DFT results

Within DFT (r2SCAN), Pd$_5$Ba in P6/mmm is found to have a root mean square atomic displacement (Ba, ∥ c, 298 K) of 0.121 Å, a u$_{rms}$ of Ba perpendicular to c at 298 K of 0.095 Å, a root mean square atomic displacement (Pd, ∥ c, 298 K) of 0.081 Å and a u$_{rms}$ of Pd perpendicular to c at 298 K of 0.102 Å. Within HSE06 + spin-orbit coupling, electron transport in Ca$_4$SbAsO in I4mm is found to have a 900 K Seebeck coefficient when doped to 1e+18 carriers per cubic centimeter of -511 uV/K, a 900 K Seebeck coefficient when doped to 1e+19 carriers per cubic centimeter of -316 uV/K and a 900 K Seebeck coefficient when doped to 1e+20 carriers per cubic centimeter of -148 uV/K.